Compound, Symmetry, Case, Theory, Emission width at 300 K (electron capture at charge +1) [eV]
ordered ZnSe0.875S0.125, "F-43m, #216", "Fe_Zn, Wyck. 16e, frac. coords [0.62, 0.62, 0.62]", HSE06, 0.30